DFT results

| compound | symmetry | case | method | remark | result |
|---|---|---|---|---|---|
| TiO2 in the rutile structure with Ga on 1 of the Ti sites and Cl on 1 of the O sites in 16 formula units | - | lowest arrangement found, stress-free, space group Cm, the ideal rutile cell's axes a ≤ b, single domain at 0 K and fixed strain | DFT (PBEsol) | the same calculation in r2SCAN+rVV10 missed its lab check; the rutile cell can't hold a distortion that may lower it; the cell is polar, so this may be a frozen ferroelectric's response; undoped rutile TiO2 comes out much too soft | lowest principal static permittivity 40.0; middle principal static permittivity 167; highest principal static permittivity 264 |
| β-Si3N4(0001) with a mixed termination of 6.0 NH2 nm⁻² and 6.0 NH nm⁻² | - | etch step (*N)2(*NH)Si(OH) + H2O(g) + NH3(g) → (*N)2Si(OH)2···*NH2 + NH3(g) (H2O adding across the Si-N back bond (to *NH), with NH3 as the proton's relay), 1.50 nm² cell | rev-vdW-DF2//r2SCAN+rVV10 | r2SCAN+rVV10 missed its lab check on barriers; a higher saddle may lie on the way; a lower path may exist; the saddle covers only a later part of the step | activation barrier (from the adsorbed state) 2.61 eV; transition-state energy (relative to the separated reactants) 1.70 eV |
| one Ag atom on free-standing monolayer 1H-WSe2 with one W vacancy | - | - | rev-vdW-DF2 on r2SCAN+rVV10 geometries | not checked against measurements; leaving the opening costs more; this method shows no barrier at that structure | barrier to pass through the sheet from its deepest site -0.02 eV |
| oxygen-deficient antipolar Pbca HfO2 with cation fractions of 6.25% Al and 6.25% Gd compensated by vacancies at 3.12% of the oxygen positions | - | stress-free, one quasi-random Hf28Al2Gd2O62 cell | r2SCAN+rVV10 | - | mean Bader charge of Al 2.60 e; mean Bader charge of Hf 2.72 e; mean Bader charge of Gd 2.21 e; mean Bader charge of O -1.38 e |
| Co(iPr-dad)2 adsorbed on Co/Si-terminated CoSi(100) precovered with 3.8 I per nm² | - | 1.56 nm² cell, iPr-dad: 1,4-diisopropyl-1,4-diazabutadiene | rev-vdW-DF2 | the search may have missed a lower arrangement of the layer | longest C-C bond length within the adsorbate 1.53 Å; longest Co-N bond length within the adsorbate 1.91 Å; longest C-N bond length within the adsorbate 1.48 Å |
| bare TiN(100) | - | ordered monolayer of the amine C4H11N (R-NH2 → RNH2*, R = butyl), 3.2 molecules per nm², 2 per cell | rev-vdW-DF2 | this kind of calculation missed its lab check; such changes were mostly too negative; its size may be too small, as electrons can leak through the layer | change in work function on coating -1.42 eV |
| cluster of 4 Sb atoms on the bare RuO2(110) surface | - | unreacted with the surface | r2SCAN+rVV10 | this method missed its lab check; the slab's magnetism may be an artefact | energy of the heaped or upright form less the flat-lying form 1.08 eV |
| Y3Al5O12 garnet | - | Cl in an interstitial position | r2SCAN with HSE06 band edges | a lower state may be missing; the guest may have taken a host atom's site | lowest stable charge -1 e |
| 3C-SiC | - | interstitial Mo diffusion, path: the lowest for long-range travel, charge 0 | DFT (PBEsol) | not checked against measurements | migration barrier 2.15 eV; migration volume (positive if pressure raises the barrier) 0.5 Å³; slope of the migration barrier with tensile biaxial strain in the (001) plane (minimum over orientations) -12 meV/%; slope of the migration barrier with tensile biaxial strain in the (001) plane (maximum over orientations) -5 meV/%; slope of the migration barrier with tensile strain under uniaxial stress along [110] (minimum over orientations) -58 meV/%; slope of the migration barrier with tensile strain under uniaxial stress along [110] (maximum over orientations) 45 meV/% |
| AlN(0001), with OH on three in four of the top Al atoms and H2O on the rest | - | C atom (bonded to 3 H and N; one of 8 alike) of intact adsorbed Hf(NMe2)4, coverage 1.00 per nm² | r2SCAN ΔSCF on r2SCAN+rVV10 geometries | its lab check passed, but had no case like this; the slab has an unscreened polarization field; the surface is metastable, as it has a lower form; the slab's own field lowers the top's lines by roughly 0.55 eV against the substrate's; at best metastable, as a reacted form is lower | core-level C 1s binding energy (from the vacuum level of the adsorbate-free surface, calibrated to one measured line) 290.28 eV |
| ordered Hf0.5Zr0.5O2 | Pc | Rh atom occupying a Hf lattice site, polar orthorhombic phase, Hf and Zr in alternate (001) planes, charge 0, spin 1/2, about C1 symmetry, nucleus: Hf with 7 O at 2.02 to 2.35 Å, 3.44 Å from the atom with the most spin | hybrid DFT (HSE06) | hardly checked against measurements for such a metal; the isotropic part lacks core polarization | isotropic ¹⁷⁷Hf hyperfine coupling a 2.48 MHz; axial ¹⁷⁷Hf hyperfine coupling b (A∥ = a + 2b) 0.52 MHz |
| non-crystalline In–Ga–Zn oxide with [In]:[Ga]:[Zn] = 5:1:6 | - | O atom (bonded to 2 In and 2 Zn; 3.93 Å from the defect) at interstitial H (charge +1; as a hydroxyl; nearest metals Zn at 2.5 Å, Zn at 2.5 Å, Zn at 2.5 Å, Zn at 2.6 Å and Zn at 2.8 Å) | DFT (r2SCAN) | such values missed their lab check; a learned potential made the glass; includes a lasting rearrangement of the glass | quadrupole coupling C_Q of ¹⁷O 4.13 MHz; field-gradient asymmetry η 0.33 |
| the aqueous cleavage of the Ge-N bond of GeF3-NHGe(OH)3 (a cluster model of the oxidised surface of a nitride of Ge) by water | - | 3 further explicit waters, in pure water, associative path | r2SCAN-D4/SMD//B3LYP-D4 | this method missed its lab check; no saddle was found, so a constrained structure stands in for it | Gibbs energy of the first transition state relative to the separated reactants (Ge-O forms, 25 °C) 10.1 kJ/mol |
| the reaction Cu(cyclo[CH2CH2CHCHCH2CHCHCH])(hfac)* → Cu(hfac)* + cyclo[CH2CH2CHCHCH2CHCHCH]* on Al/Cu-terminated θ-CuAl2(101) | - | hfac: hexafluoroacetylacetonate | rev-vdW-DF2 | this method puts whole depositions too far uphill; a bond is so stretched that an adsorbate may be little more than its pieces | reaction energy (each species adsorbed separately) -0.46 eV |
| interstitial Cu near the interface of SiO2 on Si3N4 | - | 0.5 Å into the amorphous SiO2 from interface 2, bonded to 2 N + 2 O at charge +2, bonded to 1 N + 1 O + 2 Si at charge -1, Fermi level at the VBM of amorphous Si3N4, against fcc Cu | DFT (r2SCAN) | one site in one model; not checked against measurements | formation energy (charge +2) 1.23 eV; formation energy (charge 0) 3.20 eV |
| Si0.5Ge0.5(100)-2×1 capped with one Cl per dimer atom | - | etch step (*Si)SiCl3 + H(g) → *Si• + SiHCl3(g) (H• breaking the last Si-Si back bond; once the site has reacted with 2 Cl2), at a site where one Si atom starts bonded to Cl at 2.05, Cl at 2.06, Cl at 2.06, Si at 2.46 Å, 1.22 nm² cell | r2SCAN+rVV10 | this method missed its lab check on barriers; includes the strain of a crowded layer; one random arrangement of the alloy; semilocal DFT tends to lower or remove radicals' barriers; the saddle covers only part of the step | activation barrier (from the adsorbed state) 0.28 eV; transition-state energy (relative to the separated reactants) 0.22 eV; reverse barrier (from the adsorbed products) 3.77 eV; overall barrier (largest rise from any state to a later one, desorption included) 0.31 eV |
| Ge(100)(2×1) with 0.5 ML OH and 0.5 ML H paired on each dimer, with OH confined to one side of the row | - | F atom (bonded to Ge of the surface; accepting an H bond from O) of reacted XeF2 (split into Xe (with no bond to the surface) and 2 × F (on Ge)), coverage 0.78 per nm² | PBEsol ΔSCF on r2SCAN+rVV10 geometries | not checked against measurements; other products may be lower | core-level F 1s binding-energy shift (relative to F bonded to Xe in gaseous XeF2) -2.51 eV |
| ZnO(0001) (wurtzite, hydroxylated, 5.6 bridging OH/nm²) | - | surface O atom (bonded to 2 Zn, and to Sn of the adsorbate; 0.2 Å above the adsorbate-free surface's top heavy atom) beside the adsorbed product of the step O-SnMe3* + H2O → O-SnMe2(OH)* + CH4 (earlier: SnMe4 binds at O-H and loses Me as CH4), coverage 0.92 per nm² | r2SCAN+rVV10 | the slab has an unscreened polarization field; the product may have lower forms | shortest bond length O-Zn 2.05 Å; longest bond length O-Zn 2.06 Å; bond length O-Sn (to the adsorbate) 1.95 Å |
| interstitial Si near the interface of HfO2/SiO2 on Si(001) | - | 2.6 Å into the amorphous SiO2 from interface 1, the upper (001) face of Si against SiO2, bonded to 2 O at charge +2, bonded to 1 O + 2 Si at charge -2 | hybrid DFT (HSE06) | one site in one model; one charge is only metastable; includes a wider rearrangement of the stack; the defect moves or rebonds away from this site; this method missed its lab check | transition level above valence band of Si (+1/0) -0.59 eV; transition level below conduction band of Si (+1/0) 1.72 eV; transition level above valence band of amorphous SiO2 (+1/0) 3.18 eV; transition level below conduction band of amorphous SiO2 (+1/0) 4.30 eV; transition level above valence band of amorphous HfO2 (+1/0) 2.61 eV; transition level below conduction band of amorphous HfO2 (+1/0) 2.95 eV |
| amorphous In-Zn oxide (In:Zn = 1:1) | - | O atom (neighbours Zn at 1.95 Å (which has 2 O), Zn at 1.98 Å (4 O), In at 2.10 Å (4 O), In at 2.39 Å (6 O); 3.16 Å from the defect) at an O vacancy holding one H (charge 0; as H on metal; the missing O was bonded to 1 In and 2 Zn; nearest metals Zn at 1.8 Å, Zn at 1.9 Å, In at 2.7 Å, Zn at 3.2 Å and Zn at 3.7 Å) | HSE06 on r2SCAN geometries | not checked against measurements; a learned potential made the glass; this form is never the stable one in HSE06 | isotropic ¹⁷O hyperfine coupling -45.5 MHz; principal ¹⁷O hyperfine value (smallest in size) -35.6 MHz; principal ¹⁷O hyperfine value (middle in size) -36.5 MHz; principal ¹⁷O hyperfine value (largest in size) -64.5 MHz |
| wurtzite GaN | - | As atom occupying a N lattice site neighboring a Cd atom occupying a Ga lattice site, in its lowest form at each charge | DD-r2SCAN | the pair may not be bound; not checked against measurements | lowest principal value of the elastic dipole (positive if it expands the crystal) (charge -1, Fermi level at the valence band top) 31.0 eV; middle principal value of the elastic dipole (positive if it expands the crystal) (charge -1, Fermi level at the valence band top) 33.1 eV; highest principal value of the elastic dipole (positive if it expands the crystal) (charge -1, Fermi level at the valence band top) 33.1 eV |
| alpha-Al2O3 | R-3c | interstitial Ta, charge 0, spin 1/2, about C1 symmetry, nucleus: Al with 5 O at 1.78 to 2.06 Å, 2.31 Å from the atom with the most spin | hybrid DFT (HSE06) | the isotropic part lacks core polarization | isotropic ²⁷Al hyperfine coupling a -19.7 MHz; axial ²⁷Al hyperfine coupling b (A∥ = a + 2b) 0.89 MHz |
| α-cristobalite SiO2(101) slab bearing 4.9 single silanols (≡Si-OH) per square nanometer of surface | - | band of the Hf-Cl stretch of Cl bonded to Hf (mixed with the motion of the slab's own bonds; 3 modes per cell) at the reacting site after the step Al-O-H* + HfCl4 → Al-O-HfCl3* + HCl (earlier: AlMe3 monomer binds at O-H and loses Me as CH4, then H2O replaces the grafted group's Me with OH, releasing CH4 (twice)), 1.6 nm² cell | r2SCAN+rVV10 | the product may have lower forms; less sure, as it couples to atoms that were held | share of the named motion in the band 57 % |
| rhombohedral Bi2Se3 | R-3m | Sr atom occupying a Bi lattice site | r2SCAN+rVV10 with HSE06 band edges | this method missed its lab check | highest stable charge 0.00 e; lowest stable charge -1 e |